We ran DFT-r2SCAN on an Y_{Al}-V_{Al} pair in aluminum nitride (spin magnetic moments of 1 and 0 μB in charge states -2 and -3, respectively, metastable in charge state -2) (remark: the carrier changes its orbital on the way; from an extrapolated curve; such barriers missed their lab check, and real ones can be far lower) and found that its classical thermal barrier for hole capture from the 1D configuration-coordinate model, starting charge state -3 is 2.37 eV.
When tricarbonyl(trimethylenemethane)ruthenium adsorbed on a full inhibitor layer of butylamine (bound by BuNH2 → C4H11N*; 1.7 per nm²) on a-Si3N4 with an areal density of 4.3 per nm² for NH2 and 4.3 per nm² for NH (simulation cell cross-section 1.16 nm²) is calculated with transition-state theory on rev-vdW-DF2//r²SCAN+rVV10 (remark: not checked against measurements; one patch of a glass that a learned potential made; the reference layer relaxed to a lower form; the slab has a lower form; with estimated vibrations), the activation energy of non-dissociative desorption at 250 °C (Arrhenius) is 0.56 eV, the log10 of the rate constant for non-dissociative desorption in s⁻¹ at 150 °C is 10.8, the log10 of the rate constant for non-dissociative desorption in s⁻¹ at 250 °C is 12.1 and the log10 of the rate constant for non-dissociative desorption in s⁻¹ at 350 °C is 13.0.
We ran rev-vdW-DF2 on the CH2CCH + O → CHCCH + OH reaction with all species adsorbed on Ru(10-11) (remark: not checked against measurements) and found that its reaction energy E_rxn, non-interacting separate adsorbates is 0.18 eV.
We ran r²SCAN-D4/SMD//B3LYP-D4 with no outer waters on the aqueous equilibrium [AlF5(H2O)]²⁻ + F⁻ ⇌ [AlF6]³⁻ + H2O (remark: the same calculation in ωB97M-V/SMD missed its lab check; the method's mean absolute error on like measurements is 8.8 log units) and found that its common logarithm of the equilibrium binding constant at 25 °C is 5.9.
When Zn on Si's site next to interstitial F in diamond cubic Si in Fd-3m (charge 0, spin 1/2, about Cs symmetry, nucleus: Si with 1 Zn at 2.32 Å and 3 Si at 2.32 to 2.35 Å, 4.12 Å from the atom with the most spin, mean of 2 alike) is calculated with DFT-HSE06 (remark: the isotropic part lacks core polarization), the ²⁹Si a_iso is -11.9 MHz and the b(²⁹Si) (A∥ = a + 2b) is -6.30 MHz.
When an S atom (bonded to H and C, and to Hf of the surface; accepting an H bond from N) of intact adsorbed EtSH on aminated m-HfO2(001) with 3.8 bridging NH2/nm² and 3.8 bridging OH/nm² (at a coverage of 0.95/nm²) is calculated with PBEsol ΔSCF on r²SCAN+rVV10 geometries (remark: not checked against measurements; the surface is metastable, as it has a lower form), the S 2p3/2 core-electron binding energy shift (ΔCEBE) relative to S bonded to H and C in the free ethanethiol molecule is -0.68 eV.
We ran transition-state theory on RPBE//r²SCAN+rVV10 on the reaction O-H* + SiH3(NSi2H6) → O-SiH3* + disilazane (first ligand exchange) on amorphous SiO2 with 4.1 OH/nm² (periodic surface cell, 1.45 nm²) (remark: r2SCAN+rVV10 missed its lab check on barriers; one patch of a glass that a learned potential made) and found that its base-10 logarithm of the per-site rate (s⁻¹, per free site) of barrier crossing from the gas at 1 Torr and 100 °C is -12.2, its base-10 logarithm of the per-site rate (s⁻¹, per free site) of barrier crossing from the gas at 1 Torr and 200 °C is -9.8, its base-10 logarithm of the per-site rate (s⁻¹, per free site) of barrier crossing from the gas at 1 Torr and 300 °C is -8.2 and its base-10 logarithm of the per-site rate (s⁻¹, per free site) of barrier crossing from the gas at 1 Torr and 400 °C is -7.1.
We ran optB88-vdW//rev-vdW-DF2 on *Ta(CH3)2 → *Ta(CH2)(CH3) + *H on TaSi2(10-12) (Si-terminated) (remark: this method puts whole depositions too far uphill) and found that its reaction energy E_rxn, non-interacting separate adsorbates is -0.37 eV.
When rutile TiO2 with 2 Al_Ti and 1 V_O per 16-f.u. cell (lowest arrangement found, (001) film at 0% biaxial strain, space group Fmm2) is calculated with r²SCAN+rVV10 (remark: not checked against measurements), the average Al–ligand bond length is 1.901 Å, the shortest Al bond length is 1.865 Å, the ECN of Al is 5.9, the max. Al displacement from ideal site is 0.07 Å, the average Ti–ligand bond length is 1.936 Å and the shortest Ti bond length is 1.752 Å.
When a Ga atom (bonded to 4 O at 1.80 to 1.92 Å) in amorphous form of InGaZnO4 (quenched structure 4, no defects) is calculated with LAK on r²SCAN geometries (remark: such values missed their lab check; a learned potential made the glass), the ⁷¹Ga C_Q is 22.3 MHz.
We ran r²SCAN+rVV10 on SiF4 adsorbate on a substrate-free MoS2 monolayer (undissociated, 0.72 molecules/nm²) and found that its Q_Bader(adsorbate), net is -0.03 e and its adsorption-induced vacuum level shift is 0.02 eV.
We ran DFT-HSE06 on an N vacancy in the interfacial region of pseudomorphic Al0.25Ga0.75N on GaN(0001) (6.2 Å inside GaN from its N-polar (000-1) interface with Al0.25Ga0.75N (interface 2), bonded to 4 Ga) (remark: one site in one model; this method missed its lab check) and found that its vertical charge transition level above the GaN VBM (charge 0 → -1) is 3.82 eV, its E_rel (q: 0 → -1, after the vertical transition) is 0.64 eV, its vertical charge transition level above the GaN VBM (charge -1 → 0) is 2.42 eV, its E_rel (q: -1 → 0, after the vertical transition) is 0.76 eV and its mass-weighted distortion ΔQ (0/-1) is 3.0 amu^½ Å.
We ran ωB97M-V//ωB97X-D3(BJ) on the gas-phase dissociative electron attachment e⁻ + Sn(acac)2 → Sn(acac)⁻ + acac (acac: acetylacetonato) (remark: not checked against measurements; a ground state's spin is unsure) and found that its 0 K thermochemical threshold energy is 3.22 eV.
When a C atom (bonded to H, 2 C and Ru; C-C 1.41 to 1.43 Å, C-Ru 2.28 Å; one of 3 alike) of intact adsorbed Ru(EtCp)2 on bare (111)-oriented rhodium surface (at a coverage of 1.01/nm²) is calculated with PBEsol ΔSCF on r²SCAN+rVV10 geometries (remark: not checked against measurements; partly dissociated, with a bond stretched by over 18%), the C 1s binding energy shift relative to C bonded to H, 2 C and Ru in gas-phase Ru(EtCp)2 (1.43, 1.43 and 2.18 Å from its heavy neighbors), with the adsorbate-free surface's work function added is -0.03 eV.
When an O vacancy occupied by a single H atom in amorphous In-Ga-Zn-O (In:Ga:Zn = 1:2:1) (charge: 0, H–Ga bond: 1.59 Å, H–Zn bond: 1.78 Å, nearest O to H: 2.15 Å) is calculated with DFT-r2SCAN (remark: a learned potential made the glass), the q_Bader(H) is -0.50 e.
We ran HSE06 on r²SCAN geometries on an O atom (bonded to 2 In and 1 Ga at 1.87 to 2.22 Å) in amorphous In-Ga-Zn oxide (In:Ga:Zn = 4:2:3) (defect-free, quenched sample 1) (remark: such values missed their lab check; a learned potential made the glass) and found that its electric quadrupole coupling constant C_Q of the O-17 nucleus is 2.19 MHz.
We ran RPBE//rev-vdW-DF2 on the breakdown of the cyclopentadienyl complex Al(CH3CH(CH2)CH3)2(Cp) into Al(CH3CH(CH2)CH3)(Cp) and CH3CH(CH2)CH3 (all adsorbed) on the aluminum/nickel-terminated (110) face of NiAl (remark: the saddle has no imaginary mode on a rigid slab) and found that its E_TS − E(gas-phase reactant) is 1.05 eV.
We ran ωB97M-V//ωB97X-D3(BJ) on gaseous WOCl4(AsH3) (name: (arsine)tetrachlorooxotungsten) and found that its W 5d weight in the excess-electron MO of the relaxed anion is 68 %, its Cl 3p weight in the excess-electron MO of the relaxed anion is 28 % and its RMS radius of the excess-electron orbital in the relaxed anion is 1.7 Å.
When antisite mixing between the sublattices of tantalum trialuminide in I4/mmm, no. 139 (D0₂₂-type, Bragg-Williams order parameter 0.75, ordered: 1, random: 0) is calculated with LDA on PBEsol geometries, the g(E_F), electronic density of states per atom at the Fermi level is 0.36 states/(eV atom) and the ΔE per atom with respect to the ideal crystal is 0.128 eV atom⁻¹.
We ran RPBE//PBE0-D3(BJ) on the gas-phase reaction Mo((CH3)3CN)2(N(CH3)2)2 → Mo((CH3)3CN)2(N(CH3)2) + N(CH3)2 (remark: not checked against measurements) and found that its 298 K enthalpy of reaction is 257.5 kJ mol⁻¹.
When an ordered monolayer of the phosphonic acid C6H7O3P (R-PO(OH)2 → RPO3* + H2, R = phenyl) on bare (110)-oriented molybdenum surface (molecules packed at 4.09 per nm², 2 to a cell) is calculated with rev-vdW-DF2, the avg. no. of bonds to substrate is 4 per molecule and the mean bond length between adsorbate O and surface Mo is 2.17 Å.
When gaseous Pt(MeCp)Me (name: methyl(methylcyclopentadienyl)platinum) is calculated with binary-encounter-Bethe (BEB) theory on Hartree-Fock orbitals with an ωB97M-V threshold (remark: not checked against measurements; Hartree-Fock's electronic state may differ from DFT's; a ground state's spin is unsure), the k_iz (Maxwellian, T_e = 2 eV) is 1.1e-15 m³/s, the k_iz (Maxwellian, T_e = 3 eV) is 6.6e-15 m³/s, the k_iz (Maxwellian, T_e = 5 eV) is 3.6e-14 m³/s and the k_iz (Maxwellian, T_e = 10 eV) is 1.7e-13 m³/s.
When Ru at the Σ11 (332)[1-10] symmetric tilt grain boundary of fcc Cu (solute concentration at the boundary of 1 atom/1.20 nm²) is calculated with DFT-r2SCAN (remark: only its sign was checked against measurements), the solute-induced change in the work of separation per solute atom in the Rice-Wang model, solute staying where cleavage leaves it (negative = embrittling) is 0.44 eV and the W_sep(segregated) − W_sep(clean), as-cleaved solute position is 0.06 J m-2.
When the gas-phase dissociative electron attachment e⁻ + SnMe3(GeH3) → SnMe2(GeH3) + CH3⁻ is calculated with r²SCAN-D4//ωB97X-D3(BJ) (remark: not checked against measurements), the 0 K thermochemical threshold energy is 2.75 eV.
We ran r²SCAN + transition-state theory with a kT/h prefactor on O vacancy in the vicinity of the a-InGaZn4O7/a-Al2O3 interface (6.4 Å into the amorphous InGaZn4O7 from interface 1, total charge 0, reaction: the O vacancy + H2 → 2 H on its cations) (remark: one path at one site in one model; not checked against measurements) and found that its log10 of the ZPE-corrected forward rate constant in s⁻¹ at 125 °C is 2.4, its log10 of the ZPE-corrected forward rate constant in s⁻¹ at 400 °C is 6.9, its log10 of the ZPE-corrected reverse rate constant in s⁻¹ at 125 °C is -1.4 and its log10 of the ZPE-corrected reverse rate constant in s⁻¹ at 400 °C is 4.7.
We ran B2GP-PLYP-D3(BJ)//ωB97X-D3(BJ) on the gas-phase electron-impact dissociative ionization e + FeBr(CO)2 → Fe(CO)2⁺ + Br + 2e (remark: not checked against measurements; a ground state's spin is unsure; spin-contaminated) and found that its 0 K thermochemical threshold energy is 9.79 eV.
When LaIrAs in I41md, no. 109 (r2SCAN-relaxed structure) is calculated with HSE06 + Boltzmann transport with a constant relaxation time (remark: the same calculation in r2SCAN missed its lab check on Hall coefficients for a constant mean free path; a component's sign depends on the scattering that is assumed), the ordinary R_H (B ∥ a, B → 0, 295 K) is 2.26 ×10⁻¹⁰ m³/C, the ordinary Hall resistivity per unit field ρ_H/B at 295 K for weak B along c (negative for electron-like conduction) is -0.315 ×10⁻¹⁰ m³/C and the directionally averaged low-field Hall coefficient R_0 at T = 295 K is 1.40 ×10⁻¹⁰ m³/C.
We ran RPBE on rescaled r²SCAN geometries on one helium atom captured by a single vacancy in tungsten in Im-3m, no. 229 (He atmosphere, P = 1 bar, vacancy fraction at its equilibrium value, no compounds assumed to form) (remark: not checked against measurements) and found that its log₁₀ c_eq (dissolved He atoms per host atom, T = 100 °C) is -73.7, its log₁₀ c_eq (dissolved He atoms per host atom, T = 400 °C) is -43.6 and its log₁₀ c_eq (dissolved He atoms per host atom, T = 800 °C) is -29.6.
When the Sn_{Hf} defect in hafnium silicate in I41/amd, no. 141 is calculated with DD-RSH-CAM (remark: this charge state isn't settled), the d_min(Sn–O), q = -2 is 2.30 Å and the Sn off-site displacement, q = -2 is 0.00 Å.
When gaseous Ru(C6H6)2 (name: bis(benzene)ruthenium) is calculated with B2GP-PLYP-D3(BJ)//ωB97X-D3(BJ) (remark: not checked against measurements; spin-contaminated; the ion is at best metastable; a dipole-bound anion wouldn't show in this basis), the adiabatic electron affinity EA_ad (anion undergoes rearrangement) is 0.09 eV.
When the reaction Ni(Me2amd)2* + 2 H* (on O) → Ni vacancy holding 2 H + Ni(Me2amd)2(g) (Me2amd = N,N'-dimethylacetamidinate) at a top Ni atom (originally bonded to 5 O) on adsorbate-free NiO(100) (1.38 nm^2 surface supercell) is calculated with rev-vdW-DF2//r²SCAN+rVV10 (remark: not checked against measurements; crowded by its periodic images), the ΔE_des of the etch product is 2.58 eV.
We ran DFT (LDA) on scandium-doped AlN, hexagonal BN-like polymorph with planarity enforced, 45.8% cation-site doping (no applied stress, one SQS realization with cell contents Al26Sc22N48) and found that its unit-cell edge length a is 3.457 Å and its c-axis lattice parameter is 4.270 Å.